compound & symmetry & functional & remark & result \\
\hline
tetragonal CaScInGa & No. 99 & r2SCAN & - & nearest-neighbour Sc–Ga distance 2.91 Å; nearest-neighbour Sc–In distance 3.09 Å; nearest-neighbour Ca–Ga distance 3.17 Å \\
Ca3Dy2UN6 & C2/m & HSE06 & 4f levels left out & calculated E_gap 2.70 eV \\
tetragonal Ba2Zn4Ga3Sn & No. 115 & r2SCAN & - & reflectance at 450 nm 55 %; reflectance at 550 nm 53 %; reflectance at 633 nm 53 %; reflectance at 650 nm 53 % \\
rhombohedral KRhO3 & No. 148 & HSE06 & - & calculated E_gap 1.55 eV \\
hexagonal MgZr6Bi2 & No. 189 & r2SCAN & - & mean imaginary part of the interband dielectric function from 800 to 2500 nm 29 \\
tetragonal KCaP & No. 129 & r2SCAN+rVV10 & - & calculated E_gap 2.20 eV \\
monoclinic NaTlGaBr3 & No. 11 & r2SCAN+rVV10 & - & zz component of the Na electric-field-gradient tensor in its principal axis system -0.195 ×10²¹ V/m²; electric field gradient asymmetry η at the sodium nucleus 0.05; absolute value of eQV_zz/h at the sodium nucleus 0.490 MHz; max. NQR freq. (Na) 0.245 MHz; zz component of the Tl electric-field-gradient tensor in its principal axis system -10.9 ×10²¹ V/m²; electric field gradient asymmetry η at the thallium nucleus 0.46 \\
cubic CaLaMgGa & No. 216 & r2SCAN & - & mean Bader charge on calcium atoms 1.27 e; mean Bader charge on lanthanum atoms 0.93 e; mean Bader charge on magnesium atoms -0.33 e; mean Bader charge on gallium atoms -1.87 e \\
orthorhombic ordered Hg0.5Zn0.5S & No. 62 & r2SCAN + SOC & - & spin-splitting energy ΔE (VB) 0.00 meV; valence-band spin-splitting strength α_v 0.00 eV Å; spin-splitting energy ΔE (CB) 0.00 meV; conduction-band spin-splitting coefficient α 0.00 eV Å \\
trigonal Ac3NpP2N8 & No. 164 & HSE06 & - & calculated E_gap 1.82 eV \\
rhombohedral CaHf(BO3)2 & No. 148 & r2SCAN & - & m*_DOS (electrons) 3.5 m_e; effective DOS N_c (T = 300 K) 1.6e+20 cm^-3; energy distance from the lowest conduction band to the next 0.48 eV; hole effective mass 2.2 m_e; hole DOS mass m_dh 4.8 m_e; effective density of states in the valence band at 300 K 2.6e+20 cm^-3 \\
monoclinic Hf3Al7 & No. 12 & r2SCAN & - & reflectance at 450 nm 54 %; reflectance at 550 nm 58 %; reflectance at 633 nm 55 %; reflectance at 650 nm 55 % \\